Relaxed structures from a DFT study of interstitial H near the interface of Al2SiO5 on GaN(0001)

They can include metastable forms and reference structures, such as a clean host or a free molecule. Learned potentials proposed many of the starting structures, and made any amorphous part.

A periodic cell (Al60Ga150H9N150O152Si30, charge -1), relaxed in HSE06:
551
Lattice="11.037 11.47 0 -11.92 11.47 0 0.5053 -0.5656 23.5528" pbc="T T T"
N -6.484 6.281 0.024
N 0.997 10.137 0.046
N -8.324 12.387 0.043
N 3.16 12.396 0.036
N -0.755 16.219 0.002
N 0.484 1.656 0.074
N 2.708 3.96 0.107
N -3.376 5.547 0.13
N -1.187 7.84 0.081
N -4.238 8.582 0.064
N 7.231 8.606 0.063
N -10.477 10.127 0.057
N -2.098 10.863 0.08
N 9.387 10.871 0.088
N 0.028 13.13 0.058
N 2.251 15.403 0.068
N -3.85 17.026 0.091
N -1.642 19.324 0.083
Ga 3.637 7.539 0.54
Ga -3.456 12.191 0.488
Ga 8.029 12.194 0.504
Ga -6.524 12.954 0.491
Ga 4.951 12.987 0.454
Ga -4.339 15.201 0.549
Ga 4.038 15.99 0.533
Ga 3.204 18.989 0.533
Ga -3.887 3.737 0.565
Ga 1.433 5.298 0.644
Ga -1.59 6.003 0.632
Ga -4.774 6.811 0.649
Ga -5.622 9.814 0.566
Ga 5.848 9.84 0.567
Ga -8.653 10.544 0.599
Ga 2.82 10.568 0.586
Ga -1.227 14.471 0.641
Ga -7.4 15.983 0.59
Ga 0.989 16.742 0.605
Ga -2.05 17.484 0.632
Ga -5.228 18.294 0.634
Ga -0.766 2.999 0.672
Ga 0.591 8.336 0.664
Ga -2.542 9.075 0.722
Ga -11.801 11.37 0.725
Ga -0.333 11.385 0.708
Ga -9.662 13.656 0.702
Ga 1.801 13.663 0.667
Ga 0.149 19.789 0.664
Ga -2.985 20.553 0.732
N -3.876 3.733 2.529
N -7.861 7.558 2.542
N 3.62 7.564 2.54
N -5.626 9.876 2.536
N 5.848 9.886 2.532
N -3.447 12.156 2.478
N 8.036 12.158 2.487
N -6.517 12.912 2.48
N 4.965 12.925 2.453
N -4.318 15.21 2.521
N 4.071 15.96 2.541
N -0.778 2.977 2.613
N 1.436 5.294 2.595
N -1.64 6.036 2.591
N -4.748 6.806 2.611
N 0.567 8.334 2.598
N -2.528 9.097 2.643
N -8.717 10.614 2.564
N 2.762 10.619 2.554
N -11.82 11.376 2.644
N -0.345 11.377 2.632
N -9.62 13.659 2.626
N 1.85 13.658 2.61
N -1.23 14.446 2.595
N -7.403 15.967 2.562
N 0.99 16.759 2.576
N -2.097 17.513 2.589
N -5.197 18.281 2.592
N 0.121 19.8 2.6
N -2.974 20.572 2.649
Ga -2.563 2.465 3.181
Ga 2.758 3.995 3.2
Ga -0.326 4.766 3.227
Ga -3.426 5.523 3.187
Ga -6.533 6.277 3.161
Ga 4.948 6.289 3.174
Ga 1.889 7.065 3.236
Ga -1.2 7.818 3.236
Ga -4.318 8.59 3.21
Ga 7.156 8.596 3.208
Ga -7.394 9.331 3.176
Ga 4.081 9.344 3.175
Ga -10.469 10.109 3.24
Ga 1.008 10.121 3.232
Ga -2.125 10.897 3.219
Ga 9.354 10.897 3.23
Ga -5.2 11.652 3.167
Ga 6.273 11.666 3.161
Ga -8.267 12.389 3.198
Ga 3.208 12.402 3.177
Ga 0.091 13.17 3.241
Ga -3.005 13.935 3.169
Ga -6.08 14.694 3.162
Ga 5.388 14.702 3.157
Ga 2.313 15.462 3.179
Ga -0.771 16.235 3.204
Ga -3.874 16.995 3.187
Ga 1.446 18.522 3.227
Ga -1.644 19.287 3.238
Ga 0.537 1.695 3.259
N -2.551 2.462 5.138
N -3.426 5.521 5.149
N -6.531 6.286 5.131
N 4.949 6.291 5.136
N -7.404 9.349 5.146
N 4.075 9.353 5.143
N -5.197 11.651 5.133
N 6.28 11.656 5.128
N 3.197 12.402 5.146
N -2.995 13.932 5.131
N -6.083 14.698 5.124
N 5.395 14.699 5.123
N 2.304 15.457 5.149
N -3.872 16.995 5.147
N 0.543 1.692 5.205
N 2.748 3.987 5.16
N -0.329 4.758 5.172
N 1.873 7.063 5.183
N -1.207 7.83 5.184
N -4.318 8.594 5.166
N 7.157 8.596 5.162
N -10.488 10.12 5.19
N 0.992 10.123 5.183
N -2.112 10.89 5.17
N 9.367 10.892 5.177
N -8.284 12.399 5.16
N 0.099 13.164 5.193
N -0.775 16.229 5.158
N 1.428 18.53 5.18
N -1.651 19.301 5.186
Ga 0.098 -0.093 5.833
Ga 2.317 2.206 5.812
Ga -0.788 2.975 5.791
Ga -3.88 3.735 5.766
Ga 4.515 4.509 5.769
Ga 1.438 5.271 5.795
Ga -1.658 6.037 5.778
Ga -4.771 6.797 5.762
Ga 6.71 6.802 5.767
Ga -7.833 7.563 5.79
Ga 3.647 7.571 5.794
Ga 0.559 8.345 5.823
Ga -2.552 9.101 5.793
Ga 8.926 9.101 5.797
Ga -5.648 9.865 5.787
Ga 5.831 9.871 5.786
Ga -8.719 10.616 5.819
Ga 2.759 10.624 5.812
Ga -0.344 11.382 5.823
Ga -3.435 12.159 5.789
Ga 8.041 12.16 5.795
Ga -6.524 12.923 5.777
Ga 4.952 12.927 5.775
Ga 1.874 13.679 5.799
Ga -1.23 14.447 5.779
Ga -4.319 15.205 5.763
Ga 4.069 15.978 5.765
Ga 0.994 16.738 5.787
Ga -2.099 17.505 5.772
Ga 0.118 19.809 5.826
N -0.783 2.976 7.742
N -3.879 3.732 7.723
N 4.504 4.512 7.723
N 1.437 5.275 7.743
N -1.649 6.039 7.722
N -4.776 6.797 7.718
N 6.704 6.801 7.719
N -7.835 7.563 7.741
N 3.646 7.567 7.741
N -2.55 9.096 7.749
N -5.655 9.87 7.743
N 5.825 9.874 7.743
N -3.425 12.159 7.741
N 8.052 12.159 7.746
N -6.538 12.932 7.726
N 4.94 12.933 7.727
N -1.225 14.448 7.733
N -4.32 15.204 7.719
N 4.061 15.981 7.723
N 0.994 16.744 7.739
N -2.09 17.51 7.718
N 0.086 -0.096 7.799
N 2.305 2.203 7.782
N 0.568 8.36 7.778
N 8.928 9.098 7.752
N -8.733 10.615 7.786
N 2.748 10.618 7.781
N -0.354 11.376 7.791
N 1.864 13.674 7.776
N 0.125 19.829 7.781
Ga -3.43 5.533 8.304
Ga -5.204 11.666 8.342
Ga 6.273 11.67 8.349
Ga -3.869 17.005 8.302
Ga 0.523 1.696 8.393
Ga -2.546 2.474 8.377
Ga 2.754 4.004 8.387
Ga -0.326 4.76 8.352
Ga -6.537 6.28 8.396
Ga 4.944 6.282 8.395
Ga 1.89 7.061 8.381
Ga -1.205 7.826 8.357
Ga -4.327 8.58 8.355
Ga 7.151 8.584 8.36
Ga -7.411 9.326 8.423
Ga 4.07 9.332 8.423
Ga -2.131 10.87 8.419
Ga 9.345 10.871 8.427
Ga -8.279 12.392 8.408
Ga 3.199 12.395 8.406
Ga 0.082 13.169 8.385
Ga -2.984 13.945 8.368
Ga -6.098 14.718 8.357
Ga 5.378 14.719 8.362
Ga 2.31 15.475 8.386
Ga -0.768 16.23 8.35
Ga 1.446 18.527 8.385
Ga -1.648 19.296 8.359
Ga -10.49 10.137 8.472
Ga 0.99 10.141 8.464
N -3.409 5.546 10.232
N -3.849 17.018 10.229
N -2.532 2.492 10.339
N -0.312 4.755 10.303
N 1.894 7.057 10.313
N -1.173 7.813 10.293
N -4.34 8.568 10.297
N 7.137 8.573 10.301
N -5.211 11.698 10.266
N 6.266 11.702 10.275
N -2.972 13.963 10.331
N -6.107 14.736 10.305
N 5.369 14.737 10.311
N -0.756 16.226 10.302
N 1.447 18.526 10.319
N -1.619 19.285 10.297
N 0.502 1.692 10.358
N 2.739 4.005 10.355
N 4.937 6.259 10.354
N -7.412 9.298 10.378
N 4.069 9.302 10.377
N -2.173 10.861 10.399
N 9.302 10.865 10.408
N -8.282 12.387 10.379
N 3.196 12.389 10.379
N 0.06 13.165 10.352
N 2.295 15.477 10.359
N 4.492 17.728 10.358
N -10.506 10.173 10.489
N 0.975 10.174 10.481
Ga -1.651 6.04 10.841
Ga -4.323 15.265 10.848
Ga -2.092 17.511 10.844
Ga 2.286 2.206 10.884
Ga -3.885 3.793 10.857
Ga 1.432 5.303 10.946
Ga -4.765 6.777 10.885
Ga 6.716 6.78 10.881
Ga 0.579 8.324 10.935
Ga -5.638 9.884 10.894
Ga 5.841 9.889 10.903
Ga -6.517 12.939 10.935
Ga 4.959 12.942 10.945
Ga 1.843 13.677 10.883
Ga 0.133 19.794 10.943
Ga -0.779 3.007 10.971
Ga 4.498 4.507 11.036
Ga -2.572 9.02 10.991
Ga 8.905 9.022 11
Ga -0.439 11.411 11.04
Ga -3.484 12.189 10.959
Ga 7.991 12.192 10.978
Ga -1.221 14.478 10.971
Ga 4.052 15.977 11.045
Ga 0.985 16.772 10.957
Ga -7.848 7.521 11.107
Ga 3.635 7.524 11.102
Ga -8.667 10.593 11.11
Ga 2.811 10.595 11.107
Ga 11.036 11.41 11.051
H -2.457 8.658 12.476
H -2.901 20.14 12.487
O -5.481 10.346 12.605
O 6.003 10.351 12.616
O 2.23 2.096 12.746
O -3.916 3.833 12.704
O -1.687 5.671 12.685
O -4.64 6.405 12.671
O 0.952 8.184 12.744
O 1.785 13.567 12.744
O -4.354 15.306 12.696
O -2.132 17.146 12.689
O -5.073 17.888 12.669
O 1.185 5.458 12.843
O -3.581 12.565 12.828
O -6.468 13.296 12.794
O 5.006 13.301 12.806
O 0.49 19.654 12.756
O -0.411 0.388 12.906
O -0.371 3.161 12.874
O 4.158 4.165 12.905
O 3.557 7.081 12.878
O -8.191 10.45 12.879
O 3.287 10.454 12.877
O -0.845 11.855 12.892
O 7.889 12.574 12.851
O -0.821 14.633 12.878
O 3.707 15.633 12.922
O 0.73 16.927 12.858
O 3.1 18.546 12.883
Al -4.813 13.742 13.414
Al 6.655 13.75 13.443
Al 0.612 1.78 13.512
Al -0.336 4.836 13.467
Al -3.285 5.435 13.494
Al 0.166 13.251 13.509
Al -0.792 16.306 13.488
Al -3.73 16.91 13.494
Al -8.057 13.712 13.6
Al 3.413 13.72 13.609
Al 2.151 6.653 13.78
Al 1.697 18.121 13.793
Al -2.425 11.664 13.882
Al 9.048 11.68 13.91
O -3.343 10.099 13.992
O 8.135 10.11 14.013
Si -5.028 10.079 14.089
Si 6.45 10.088 14.102
Si 0.546 8.815 14.174
Si 0.098 20.29 14.188
Al -5.122 7.039 14.279
Al 6.358 7.051 14.273
Si 4.28 4.767 14.435
O -10.147 10.198 14.441
O 1.329 10.196 14.436
Si -8.615 10.8 14.376
Si 2.859 10.803 14.373
O -0.99 8.884 14.459
Si 3.823 16.238 14.452
O -1.435 20.373 14.487
O -3.348 7.039 14.599
O -5.529 8.646 14.608
O 5.945 8.654 14.618
O -8.473 12.369 14.639
O 3.004 12.37 14.64
O -3.791 18.521 14.608
O 5.561 5.607 14.823
Al -2.648 8.64 14.835
O 5.108 17.072 14.836
O -2.721 4.483 14.863
Al 8.826 8.65 14.856
O -3.165 15.965 14.863
O 2.956 5.516 15.086
O 1.148 7.532 15.063
O -4.814 13.876 15.086
O 6.615 13.915 15.117
O -7.826 14.727 15.125
O 3.629 14.73 15.147
O 2.5 16.987 15.101
O 0.697 19.006 15.077
O 0.766 1.696 15.184
O -0.269 5.233 15.237
O -5.444 11.179 15.16
O 6.032 11.185 15.178
O 0.334 13.175 15.178
O -0.732 16.72 15.264
O -2.208 12.224 15.463
O 9.234 12.257 15.491
O -7.926 10.284 15.831
O 3.543 10.287 15.832
Si -1.696 4.754 16.001
Si -2.161 16.226 16.023
Al 0.097 6.748 16.423
O -2.867 9.252 16.397
O 8.587 9.257 16.42
Al -0.343 18.223 16.449
Al 1.067 0.807 16.569
Al 0.603 12.291 16.572
Si -5.255 13.904 16.581
Si 6.195 13.901 16.621
Al -6.304 11.101 16.65
Al 5.153 11.108 16.657
Al -8.307 13.876 16.739
O -1.356 3.369 16.818
O -6.623 12.989 16.829
Al 3.148 13.871 16.755
O -1.828 14.824 16.817
O 1.797 3.499 16.918
O -1.758 6.122 16.907
O -10.698 10.566 16.878
O 0.758 10.575 16.869
O 4.828 12.982 16.852
O 1.309 14.981 16.947
Al 2.789 5.046 16.954
Al -2.441 12.831 17.013
Al 2.327 16.511 16.979
O -2.229 17.578 16.956
Al 9.023 12.858 17.051
O -5.328 15.353 17.228
O -9.229 12.445 17.294
O 2.227 12.443 17.297
O 6.107 15.319 17.331
O 1.466 6.176 17.403
O -0.315 8.146 17.382
Al -8.816 10.632 17.385
Al 2.639 10.636 17.379
O 1.03 17.663 17.425
O -0.762 19.626 17.403
O -4.159 13.07 17.531
Al 0.255 3.231 17.648
O 7.291 13.067 17.564
O 4.002 3.881 17.749
O 3.884 6.595 17.68
O -4.739 6.787 17.692
O 6.697 6.778 17.741
Al -0.231 14.712 17.684
O 3.46 18.047 17.69
Si -3.33 9.703 17.82
Si 8.145 9.711 17.848
O -4.94 10.139 17.764
O 6.533 10.149 17.811
O 3.514 15.324 17.795
O -0.157 1.387 17.866
O -0.625 12.859 17.872
Si 0.386 9.419 17.961
Si -0.036 20.889 17.98
Al -3.024 6.734 18.201
O -9.443 9.046 18.194
O 2.018 9.048 18.179
O -7.261 10.798 18.206
O 4.196 10.787 18.205
O -2.554 11.189 18.222
O 8.933 11.193 18.243
Al -3.5 18.201 18.229
Al 2.408 7.318 18.441
Si -6.124 6.878 18.493
Si 5.305 6.878 18.522
Al 1.999 18.786 18.468
Al -6.369 15.537 18.604
Al 5.037 15.513 18.683
O -3.014 8.441 18.792
O 8.447 8.44 18.812
O -0.111 4.102 19.096
O -0.656 15.613 19.092
O -2.562 5.325 19.216
O -6.5 8.284 19.222
Al -6.04 10.029 19.208
Al 5.404 10.02 19.21
O -0.248 10.188 19.19
Al 10.321 11.636 19.25
O -0.66 21.682 19.204
O -2.274 2.564 19.331
O 4.934 8.28 19.266
Al -1.18 11.614 19.26
O -3.13 16.783 19.27
Al -4.379 13.191 19.405
O -2.763 14.017 19.426
Al 7.12 13.258 19.46
O 4.983 17.062 19.525
Si -1.659 4.086 19.609
O 5.359 5.574 19.552
O -5.732 14.273 19.646
Si -2.179 15.569 19.65
O 5.693 14.273 19.792
O 2.078 6.951 20.046
O -4.803 11.538 19.997
O 6.704 11.624 20.054
O 1.62 18.422 20.064
O -0.766 0.917 20.905
O -1.266 12.35 20.902
O -6.128 9.983 21.064
O 5.372 10.007 21.052
O -1.273 3.801 21.238
H 3.158 13.171 21.25
O 1.447 2.559 21.334
O 2.344 4.719 21.329
O -2.082 7.272 21.325
O -10.16 11.082 21.322
O 1.231 11.077 21.302
O -4.247 13.472 21.343
O 7.343 13.623 21.332
O 0.809 14.111 21.314
O -1.83 15.304 21.275
O 1.825 16.184 21.345
O -2.539 18.781 21.323
O -5.175 7.435 21.38
O 6.339 7.49 21.357
O -8.535 9.027 21.388
O 2.924 9.061 21.369
O -3.462 9.77 21.354
O 8.042 9.828 21.356
O -7.303 14.064 21.434
O -4.36 4.692 21.49
Al -5.861 5.719 21.52
Al 5.646 5.875 21.52
O 0.339 6.031 21.506
Si 2.392 6.354 21.504
O 4.033 6.686 21.521
Al 4.596 8.438 21.545
O 0.239 8.625 21.465
Si -4.72 10.745 21.476
Si 6.771 10.788 21.48
Al -2.471 13.619 21.53
Si -5.676 14.4 21.52
Si 5.981 14.705 21.53
O 4.393 15.38 21.517
O -5.255 15.95 21.508
O -0.192 17.497 21.486
Si 1.979 17.797 21.503
O 3.598 18.127 21.521
O -0.21 20.12 21.475
Al -1.964 2.169 21.588
Al 0.499 4.225 21.604
Al -6.849 8.382 21.555
Al 0.002 15.706 21.62
Al -3.586 8.05 21.711
Al 7.917 8.123 21.717
Al 0.405 12.502 21.742
Al 2.712 14.665 21.703
Al 0.86 0.981 21.769
Al 3.07 3.201 21.816
Si -9.944 9.573 21.833
Si 1.507 9.595 21.823
Si -0.6 7.304 21.878
Si -1.053 18.789 21.877
H -1.589 10.218 22.616
H 9.896 10.22 22.625
H -7.875 11.821 22.577
H 3.559 11.892 22.571
H -3.368 16.473 22.625
H -2.995 4.996 22.662
N -4.736 11.11 23.246
N 6.75 11.137 23.246
N 2.319 6.522 23.389
N -2.452 13.401 23.432
N -5.597 14.156 23.428
N 5.893 14.194 23.36
N 1.872 17.984 23.386
N -1.982 1.933 23.466
N 0.229 4.164 23.535
N 5.471 5.717 23.545
N -6.843 8.731 23.516
N 4.632 8.744 23.501
